Calculations on Al4PAs3 [Amm2] (-1.6% biaxial strain in the (001) plane) with MACE-MPA-0 (machine-learned potential) yield an atomic volume of 22 Å³ per atom.